a-GaZnO (Ga:Zn = 1:2), Ga atom (bonded to 4 O; 1.92 Å from the defect) at an O vacancy (charge +2; the missing O was bonded to 1 Ga and 2 Zn; nearest metals Ga at 1.9 Å, Zn at 2.6 Å, Zn at 3.0 Å, Ga at 3.0 Å and Zn at 3.6 Å) / HSE06 on r2SCAN geometries (remark: such values missed their lab check; a learned potential made the glass) / quadrupole interaction constant C_Q of the ⁷¹Ga nucleus 26.2 MHz
a-InGaZnO (In:Ga:Zn = 3:2:1), Ga atom (bonded to 4 O; 3.72 Å from the defect) at interstitial H (charge +1; as a hydroxyl; nearest metals Zn at 2.4 Å, In at 2.5 Å, Zn at 2.5 Å, Ga at 2.6 Å and Zn at 2.7 Å) / r²SCAN (remark: such values missed their lab check; a learned potential made the glass) / quadrupole interaction constant C_Q of the ⁷¹Ga nucleus -18.9 MHz / EFG tensor asymmetry 0.36
amorphous In-Ga-Zn oxide (In:Ga:Zn = 3:1:1), Ga atom (bonded to 4 O; 2.99 Å from the defect) at an O vacancy holding one H (charge +1; as H on metal; the missing O was bonded to 2 In, 1 Ga and 1 Zn; nearest metals Ga at 1.7 Å, In at 2.2 Å, In at 2.3 Å, Zn at 2.7 Å and Ga at 3.2 Å) / HSE06 on r2SCAN geometries (remark: such values missed their lab check; a learned potential made the glass; includes a lasting rearrangement of the glass; the sign means little, as η is near 1) / quadrupole interaction constant C_Q of the ⁷¹Ga nucleus 15.2 MHz
amorphous In-Ga-Zn oxide (In:Ga:Zn = 1:4:1), Ga atom (bonded to 4 O; 3.81 Å from the defect) at an O vacancy (charge +2; the missing O was bonded to 1 In, 2 Ga and 1 Zn; nearest metals In at 2.4 Å, Ga at 2.5 Å, Zn at 2.7 Å, Ga at 2.8 Å and Zn at 3.2 Å) / HSE06 on r2SCAN geometries (remark: such values missed their lab check; a learned potential made the glass; includes a lasting rearrangement of the glass) / quadrupole interaction constant C_Q of the ⁷¹Ga nucleus 4.7 MHz
a-GaZnO (Ga:Zn = 5:1), Ga atom (bonded to 4 O; 3.16 Å from the defect) at interstitial H (charge -1; as a hydroxyl; nearest metals Ga at 2.4 Å, Ga at 2.5 Å, Ga at 2.9 Å, Ga at 3.0 Å and Ga at 3.2 Å) / r²SCAN (remark: such values missed their lab check; a learned potential made the glass; metals trap two of the electrons; includes a lasting rearrangement of the glass) / quadrupole interaction constant C_Q of the ⁷¹Ga nucleus 8.9 MHz / EFG tensor asymmetry 0.59
a-InGaO (In:Ga = 3:1), Ga atom (bonded to 4 O; 3.25 Å from the defect) at interstitial H (charge -1; as H on metal; nearest metals Ga at 1.7 Å, In at 2.3 Å, Ga at 2.9 Å, Ga at 3.2 Å and In at 3.3 Å) / LAK on r2SCAN geometries (remark: such values missed their lab check; a learned potential made the glass; usually not the lowest form at this charge; the sign means little, as η is near 1) / quadrupole interaction constant C_Q of the ⁷¹Ga nucleus -20.5 MHz
amorphous In-Ga-Zn oxide (In:Ga:Zn = 4:1:1), Ga atom (bonded to 4 O; 3.55 Å from the defect) at an O vacancy holding one H (charge -1; as H on metal; the missing O was bonded to 2 In, 1 Ga and 1 Zn; nearest metals Zn at 2.0 Å, In at 2.2 Å, In at 2.3 Å, Ga at 2.5 Å and Ga at 3.3 Å) / r²SCAN (remark: such values missed their lab check; a learned potential made the glass; it may ionize in a larger cell; metals trap two of the electrons, and in HSE06 such forms are almost never as stable as charge +1) / quadrupole interaction constant C_Q of the ⁷¹Ga nucleus 11.5 MHz / EFG tensor asymmetry 0.72
Ga<sub>2</sub>O<sub>3</sub> in the amorphous state, Ga atom (with a share of the trapped electrons; neighbours O at 1.88, 1.92 and 2.06 Å; nearest metal Ga at 2.54 Å; 1.38 Å from the defect) at an O vacancy holding one H (charge -1; as H on metal; the missing O was bonded to 3 Ga; nearest metals Ga at 1.4 Å, Ga at 1.5 Å, Ga at 2.6 Å, Ga at 2.8 Å and Ga at 3.4 Å) / LAK on r2SCAN geometries (remark: such values missed their lab check; a learned potential made the glass; the structure isn't a minimum in HSE06; metals trap two of the electrons) / quadrupole interaction constant C_Q of the ⁷¹Ga nucleus 28.9 MHz / EFG tensor asymmetry 0.47
a-GaZnO (Ga:Zn = 1:1), Ga atom (bonded to 4 O at 1.80 to 1.91 Å), defect-free, quenched sample 3 / HSE06 on r2SCAN geometries (remark: such values missed their lab check; a learned potential made the glass; the sign means little, as η is near 1) / quadrupole interaction constant C_Q of the ⁷¹Ga nucleus 15.4 MHz
a-InGaZnO (In:Ga:Zn = 2:1:3), Ga atom (bonded to 4 O at 1.79 to 1.89 Å), defect-free, quenched sample 7 / r²SCAN (remark: such values missed their lab check; a learned potential made the glass) / quadrupole interaction constant C_Q of the ⁷¹Ga nucleus 17.2 MHz / EFG tensor asymmetry 0.86
a-InGaZnO (In:Ga:Zn = 4:2:3), Ga atom (bonded to 4 O; 3.26 Å from the defect) at an O vacancy with one H 2.8 Å away (charge -1; as H on metal; the missing O was bonded to 3 In; the metals nearest to the vacant site are In at 1.9 Å, In at 2.0 Å, In at 2.5 Å, In at 3.1 Å and In at 3.2 Å) / r²SCAN (remark: such values missed their lab check; a learned potential made the glass; metals trap two of the electrons, and in HSE06 such forms are almost never as stable as charge +1) / quadrupole interaction constant C_Q of the ⁷¹Ga nucleus 9.0 MHz / EFG tensor asymmetry 0.44
a-InGaZnO (In:Ga:Zn = 1:1:2), Ga atom (bonded to 4 O; 3.49 Å from the defect) at an O vacancy (charge +2; the missing O was bonded to 1 Ga and 2 Zn; nearest metals Zn at 2.4 Å, Zn at 2.5 Å, Ga at 3.0 Å, Zn at 3.1 Å and Ga at 3.3 Å) / LAK on r2SCAN geometries (remark: such values missed their lab check; a learned potential made the glass) / quadrupole interaction constant C_Q of the ⁷¹Ga nucleus 19.1 MHz
a-InGaZnO (In:Ga:Zn = 2:3:1), Ga atom (bonded to 4 O; 3.60 Å from the defect) at interstitial H (charge -1; as H on metal; nearest metals In at 1.7 Å, In at 3.0 Å, Ga at 3.1 Å, Ga at 3.3 Å and Ga at 3.6 Å) / HSE06 on r2SCAN geometries (remark: such values missed their lab check; a learned potential made the glass; usually not the lowest form at this charge) / quadrupole interaction constant C_Q of the ⁷¹Ga nucleus -8.2 MHz
amorphous In-Ga-Zn oxide (In:Ga:Zn = 1:2:1), Ga atom (bonded to 4 O; 3.88 Å from the defect) at an O vacancy holding one H (charge +1; as H on metal; the missing O was bonded to 1 In and 2 Ga; nearest metals Ga at 1.8 Å, Ga at 2.2 Å, In at 3.3 Å, In at 3.4 Å and Ga at 3.5 Å) / LAK on r2SCAN geometries (remark: such values missed their lab check; a learned potential made the glass) / quadrupole interaction constant C_Q of the ⁷¹Ga nucleus -12.8 MHz
a-InGaO (In:Ga = 1:1), Ga atom (bonded to 5 O; 3.89 Å from the defect) at interstitial H (charge +1; as a hydroxyl; nearest metals Ga at 2.4 Å, Ga at 2.5 Å, In at 2.6 Å, In at 2.6 Å and In at 2.7 Å) / LAK on r2SCAN geometries (remark: such values missed their lab check; a learned potential made the glass) / quadrupole interaction constant C_Q of the ⁷¹Ga nucleus -13.8 MHz
a-InGaZnO (In:Ga:Zn = 1:3:6), Ga atom (bonded to 4 O; 3.50 Å from the defect) at interstitial H (charge -1; as H on metal; nearest metals Zn at 1.6 Å, Zn at 1.9 Å, Zn at 2.7 Å, Ga at 2.9 Å and Zn at 3.3 Å) / r²SCAN (remark: such values missed their lab check; a learned potential made the glass; usually not the lowest form at this charge; includes a lasting rearrangement of the glass) / quadrupole interaction constant C_Q of the ⁷¹Ga nucleus 16.8 MHz / EFG tensor asymmetry 0.84
a-GaZnO (Ga:Zn = 2:1), Ga atom (bonded to 4 O; 3.84 Å from the defect) at interstitial H (charge -1; as a hydroxyl; nearest metals Ga at 2.4 Å, Ga at 2.6 Å, Ga at 2.9 Å, Zn at 3.0 Å and Ga at 3.1 Å) / HSE06 on r2SCAN geometries (remark: such values missed their lab check; a learned potential made the glass; metals trap two of the electrons) / quadrupole interaction constant C_Q of the ⁷¹Ga nucleus 25.6 MHz
a-InGaZnO (In:Ga:Zn = 2:1:2), Ga atom (bonded to 5 O; 3.27 Å from the defect) at an O vacancy holding two H (charge +2; as one H on metal and a hydroxyl; the missing O was bonded to 2 In and 1 Zn; nearest metals In at 1.8 Å, Zn at 2.5 Å, Zn at 2.7 Å, In at 2.8 Å and Zn at 3.2 Å) / HSE06 on r2SCAN geometries (remark: such values missed their lab check; a learned potential made the glass; the structure isn't a minimum in HSE06; includes a lasting rearrangement of the glass; the sign means little, as η is near 1) / quadrupole interaction constant C_Q of the ⁷¹Ga nucleus 20.9 MHz
a-InGaO (In:Ga = 1:2), Ga atom (bonded to 4 O at 1.83 to 1.91 Å) (the higher in coupling of 2 such), defect-free, quenched sample 3 / HSE06 on r2SCAN geometries (remark: such values missed their lab check; a learned potential made the glass) / quadrupole interaction constant C_Q of the ⁷¹Ga nucleus 25.6 MHz
a-InGaO (In:Ga = 1:5), Ga atom (bonded to 5 O; 3.95 Å from the defect) (the higher in coupling of 2 such) at an O vacancy holding one H (charge -1; as H on metal; the missing O was bonded to 3 Ga; nearest metals Ga at 1.8 Å, Ga at 1.8 Å, Ga at 2.6 Å, Ga at 3.4 Å and Ga at 3.5 Å) / LAK on r2SCAN geometries (remark: such values missed their lab check; a learned potential made the glass; metals trap two of the electrons, and in HSE06 such forms are almost never as stable as charge +1; includes a lasting rearrangement of the glass) / quadrupole interaction constant C_Q of the ⁷¹Ga nucleus -12.3 MHz
a-GaZnO (Ga:Zn = 1:5), Ga atom (bonded to 4 O; 3.77 Å from the defect) at interstitial H (charge -1; as H on metal; nearest metals Zn at 1.5 Å, Zn at 2.0 Å, Zn at 2.7 Å, Zn at 2.8 Å and Zn at 3.0 Å) / LAK on r2SCAN geometries (remark: such values missed their lab check; a learned potential made the glass; usually not the lowest form at this charge) / quadrupole interaction constant C_Q of the ⁷¹Ga nucleus 11.8 MHz
a-InGaO (In:Ga = 2:1), Ga atom (with a share of the trapped electrons; neighbours O at 1.89, 1.91, 2.08 and 2.08 Å; nearest metal In at 2.66 Å; 1.85 Å from the defect) at an O vacancy (charge 0; the missing O was bonded to 1 In and 2 Ga; nearest metals In at 1.8 Å, Ga at 1.8 Å, Ga at 2.7 Å, Ga at 3.0 Å and In at 3.6 Å) / HSE06 on r2SCAN geometries (remark: such values missed their lab check; a learned potential made the glass; the structure isn't a minimum in HSE06; it may ionize in a larger cell) / quadrupole interaction constant C_Q of the ⁷¹Ga nucleus 31.0 MHz / EFG tensor asymmetry 0.44
amorphous InGaZnO4 of low density (5.53 g/cm³), Ga atom (bonded to 4 O; 3.09 Å from the defect) at an O vacancy holding two H (charge 0; as two H on metals; the missing O was bonded to 3 In and 1 Ga; nearest metals Ga at 1.9 Å, In at 2.3 Å, In at 2.4 Å, In at 2.8 Å and Zn at 3.3 Å) / LAK on r2SCAN geometries (remark: such values missed their lab check; a learned potential made the glass; includes a lasting rearrangement of the glass) / quadrupole interaction constant C_Q of the ⁷¹Ga nucleus 25.0 MHz
a-InGaZnO (In:Ga:Zn = 10:1:1), Ga atom (bonded to 6 O; 3.44 Å from the defect) at an O vacancy (charge +2; the missing O was bonded to 4 In; nearest metals In at 2.0 Å, In at 2.2 Å, In at 2.3 Å, In at 2.3 Å and Ga at 3.4 Å) / HSE06 on r2SCAN geometries (remark: such values missed their lab check; a learned potential made the glass) / quadrupole interaction constant C_Q of the ⁷¹Ga nucleus -8.5 MHz